When B20 OsSi(111) is calculated with r2SCAN (remark: may be polar), the E_surf is 2.54 J/m².

We ran r2SCAN+rVV10 on cubic Ag₃Zn₄F₁₂ (space group Im3̄) and found that its ρ is 5.60 g/cm^3, its energy relative to the most stable decomposition products is 25 meV per atom, its crystal binding energy relative to isolated atoms is 3.51 eV per atom and its N(E_F) is 0.77 per eV per atom.

When tetragonal Ba₃Sn₂ (space group P4₃2₁2) is calculated with HSE06, the calculated E_g^dir is 0.92 eV and the calculated SOC-corrected band gap is 0.71 eV.

When hexagonal YSeF (space group P6₃/mmc) is calculated with HSE06, the calculated E_g^dir is 3.59 eV.

When CsGaP (space group Immm) is calculated with HSEsol, the formation enthalpy is -0.41 eV per atom.

We ran r2SCAN on orthorhombic MgZr₂N₃ (space group Pnma) (remark: 88% if the elements aren't told apart) and found that its percentage of total facet area from the dominant form in the equilibrium morphology is 54 %.

When gugiaite (Ca₂BeSi₂O₇) is calculated with r2SCAN+rVV10, the G-modulus is 69 GPa and the modulus of elasticity is 173 GPa.

When tetragonal LaPd₂Ge₂ (space group I4/mmm) is calculated with r2SCAN, the average volume per atom is 19.5 Å³ per atom.

When the (0001) surface of Ca2Mg7 (space group R-3m) is calculated with r2SCAN, the E_surf is 0.64 J/m².

When fluorine in an interstitial position in orthorhombic Sc₄HfN₅ (space group Immm) is calculated with r2SCAN, the binding energy for single-F insertion is 0.48 eV, the relaxation volume of one F interstitial is 12.4 Å³ and the net cell magnetic moment change ΔM for one added F atom is 0.00 μ_B.

We ran r2SCAN on the (001) surface of Dy2Ta3Ge4 (space group Pnma) and found that its E_surf is 1.85 J/m².

We ran PBEsol on cubic Ni₅S₈(100) (space group F4̄3m) (spin polarization neglected) and found that its E_surf is 0.45 J/m².